Calculated properties

formula; symmetry; case; functional; remark; result
Fe7Pd3; No. 12; spins alternating (010) planes; HSEsol; -; "density of states within about 0.4 eV of the Fermi level 0.446 states/eV per atom; largest spin moment on one atom 3.445 μB"
Ru5Rh3; Im-3m; -; HSE; doubtful: it includes the strain energy of another functional's geometry; formation energy 0.34 eV/atom